## InSeO₃F (P1̄)
DFT (r2SCAN) results
harmonic mean of the directional hole effective masses: 2.490 m₀
median photon energy hν for optical transitions: 9.207 eV

## K₂LiGaF₆ (Fm3̄m), at 2.5 GPa
DFT (PBEsol) results
remark: doubtful
harmonic mean of the directional hole effective masses: 2.514 m₀

## scheelite-type YVO₄ (I4₁/a), +2.4% biaxial strain in the (100) plane
OFR2 results
harmonic mean of the directional hole effective masses: 2.256 m₀

## Nb2Co2SiGe (P-4m2)
hybrid DFT (HSE06) results
remark: doubtful
harmonic mean of the directional hole effective masses: 0.568 m₀

## BeZn₂Se₂Te (P3m1), +2.25% biaxial strain in the (10-10) plane
TM results
harmonic mean of the directional hole effective masses: 0.320 m₀

## SrSnN2O8 (C2/m)
DFT (PBEsol) results
remark: doubtful
harmonic mean of the directional hole effective masses: 2.292 m₀

## Pb₃CdSSe₃ (Imm2), +1% uniaxial strain along [100]
DFT (r2SCAN) results
harmonic mean of the directional hole effective masses: 0.241 m₀

## ordered MgSn₀.₅Si₀.₅N₂ (I4̄)
r2SCAN+D3(BJ) results
harmonic mean of the directional hole effective masses: 1.100 m₀

## ZrW₂Se₈ (P3̄m1)
GFN1-xTB (tight binding) results
remark: doubtful
harmonic mean of the directional hole effective masses: 1.404 m₀

## ordered MgBe₂Se₁.₅Te₁.₅ (P3m1)
DFT (r2SCAN) results
harmonic mean of the directional hole effective masses: 0.477 m₀

## Cd₂HgS₂Te (Imm2)
DFT (r2SCAN) results
remark: doubtful
harmonic mean of the directional hole effective masses: 0.189 m₀

## O₂IF (Cc)
TASK results
remark: doubtful
harmonic mean of the directional hole effective masses: 2.450 m₀